We ran r²SCAN on HSE06 geometries on C on Si's site next to a vacancy of Si in 4H-SiC (P63mc) (4H polytype, charge -2, spin 1, on the hexagonal site of Si and the quasi-cubic site of Si, about C1 symmetry, nucleus: C with 1 C at 1.57 Å and 2 Si at 1.89 Å, with the most spin) (remark: in a test radical the isotropic part was over 25% off the all-electron value) and found that its isotropic ¹³C hyperfine coupling constant is 87.8 MHz and its dipolar part of the ¹³C hyperfine interaction, (A∥ − A_iso)/2 is 33.1 MHz.